DFT results

BLYP predicts that neutral S on the Se site (S_Se) in Al2CdS3Se (space group P1, no. 1) (relative to the pure elements, supercell of 35 atoms) (remark: doubtful: it includes the strain energy of another functional's geometry) has a formation energy E_f of -0.43 eV.

r²SCAN+SOC predicts that a Sc-for-Sn substitution (Sc_Sn) in SnAu5 (space group R32, no. 155) (1/4 substitution) (remark: doubtful) has a substitution energy E_sub of -2.61 eV.